Calculated properties

gaseous ReF3, name: rhenium trifluoride; binary-encounter-Bethe (BEB) theory on G0W0 levels//ωB97X-D3(BJ) (remark: not checked against measurements); total electron impact ionisation cross-section at 70 eV: 8.60 Å²; total electron impact ionisation cross-section at 100 eV: 8.87 Å²; total electron impact ionisation cross-section at 200 eV: 7.78 Å²; total electron impact ionisation cross-section at 500 eV: 5.00 Å²; total electron impact ionisation cross-section at 1000 eV: 3.15 Å²
amorphous In-Ga-Zn-O (In:Ga:Zn = 3:1:1), O atom (bonded to 2 In and 2 Zn; 2.59 Å from the defect) at an O vacancy (charge 0; the missing O was bonded to 2 In and 2 Zn; nearest metals In at 1.6 Å, In at 1.8 Å, Zn at 2.3 Å, Zn at 2.5 Å and Zn at 3.2 Å); r2SCAN (remark: such values missed their lab check; a learned potential made the glass; includes a lasting rearrangement of the glass); NQCC C_Q for ¹⁷O: -2.05 MHz; electric field gradient asymmetry parameter: 0.88
F/a-SiO$_2$ at 4.1 F atoms nm⁻², C atom (in CF2; bonded to 2 F, and to O and Si of the surface) of reacted CF2 (inserted into a surface Si-O bond), coverage 0.69 per nm²; r2SCAN ΔSCF on r2SCAN+rVV10 geometries (remark: not checked against measurements; one small patch, and a learned potential made the glass; the surface is metastable, as it has a lower form; other products may be lower); C 1s BE shift from C with 2 bonded F neighbors in CF$_2$ vapor: -1.54 eV; initial-state contribution to the carbon 1s chemical shift from carbon with 2 bonded fluorine neighbours in CF$_2$ vapour: 0.96 eV; screening term in ΔE$_B$(C 1s) relative to C bound to 2 F in CF$_2$(g): -2.50 eV
NbSi$_2$ in P6$_2$22, Ga-for-Si substitution, rich limits set by the pure elements or spontaneous vacancies, ignoring other compounds; PBEsol on r2SCAN geometries (remark: not checked against measurements); Ga impurity formation energy in the Nb-rich limit, referenced to bulk Ga: -0.47 eV; Ga impurity formation energy in the Si-rich limit, referenced to bulk Ga: 0.52 eV
amorphous In-Ga-Zn-O (In:Ga:Zn = 2:1:2), O atom (neighbours Zn at 1.97 Å (which has 4 O), In at 2.05 Å (4 O), In at 2.17 Å (6 O), Zn at 2.44 Å (5 O); 2.22 Å from the defect) at an O vacancy (charge +2; the missing O was bonded to 2 In, 1 Ga and 1 Zn; nearest metals Zn at 2.0 Å, Ga at 2.5 Å, In at 2.6 Å, In at 2.7 Å and Ga at 2.8 Å); r2SCAN with half a core hole (remark: such values missed their lab check; a learned potential made the glass); oxygen K-edge absorption threshold shift ΔE relative to the same atom in the absence of the defect: -0.32 eV; O K-edge XANES centroid shift (same atom, with defect minus without): -0.47 eV
Ga vacancy near the interface of an Al$_2$SiO$_5$ layer on a GaN(0001) substrate, 0.8 Å into the GaN from interface 1, the Ga face, (0001), of GaN against Al2SiO5, at a site bonded to 3 N + 1 O; HSE06 (remark: one site in one model; a metastable level; a broken-symmetry spin state; this method missed its lab check); 0/-1 trap level above the valence band edge of amorphous Al$_2$SiO$_5$: 2.09 eV; thermodynamic transition level (0/-1), energy below the conduction band minimum of amorphous Al$_2$SiO$_5$: 3.63 eV
H_Cu in the outermost atomic layer of Cu(100), H sits at the side of the vacancy, whose formation is included; RPBE on rescaled rev-vdW-DF2 geometries (remark: the same calculation in rev-vdW-DF2 missed its lab check on pure metals); ΔE$_{sub}$ for H replacing Cu, gas-phase ½ H$_2$ and solid Cu references: 0.41 eV; energy of segregation from the corresponding site 5.4 Å deep to this site (negative if favorable): -0.88 eV
amorphous InGaO_x (In/Ga = 2/1), O atom (bonded to 2 In and 1 Ga; 2.70 Å from the defect) at interstitial H (charge -1; as a hydroxyl; nearest metals Ga at 2.4 Å, In at 2.5 Å, In at 2.7 Å, In at 2.9 Å and In at 3.0 Å); HSE06 on r2SCAN geometries (remark: such values missed their lab check; a learned potential made the glass; the structure isn't a minimum in HSE06; it may ionize in a larger cell; metals trap two of the electrons, and in HSE06 such forms are almost never as stable as charge +1); NQCC C_Q for ¹⁷O: 4.67 MHz